DFT results

| Crystal | Symmetry | Method | Resistivity times mean free path along worst axis [×10⁻¹⁶ Ω m²] |
|---|---|---|---|
| monoclinic Al₄Ga₅Zn | C2/m | DFT (r2SCAN) | 10.4 |
| tetragonal SnZr₅Si₂ | I4/mcm | DFT (r2SCAN) | 26.4 |